[r2SCAN] RhAl (space group Pm-3m), Y on Rh's site: q_Bader(Y) = 1.29 e, Y magnetic moment = 0 μ_B, defect relaxation volume = 16.5 Å³, minimum Y-Al distance = 2.77 Å, minimum Y-Rh distance = 2.96 Å
[r2SCAN] an extra Y atom in amorphous WSi2, relaxed from the largest voids, mean over sites (remark: a learned potential made the glass): electrons lost by Y at the lowest-barrier hop's transition state (Bader analysis) = 1.58 e, V_Bader(Y) at the lowest-barrier saddle point = 14.3 Å³, magnetic moment of Y at the saddle point of the lowest-barrier hop = 0 μ_B, d_min(Y–X), X = any atom, at the lowest-energy-barrier saddle point = 2.66 Å
[r2SCAN] Nb (space group Im-3m, cubic), yttrium diffusing by the vacancy mechanism, on Nb's site, paired with a vacancy of Nb: QB(Y, TS) from Bader charge analysis = 1.20 e, magnetic moment of Y at the transition state = 0 μ_B, saddle-point relaxation volume = 1.5 Å³, minimum Y-Nb distance at the transition state = 2.94 Å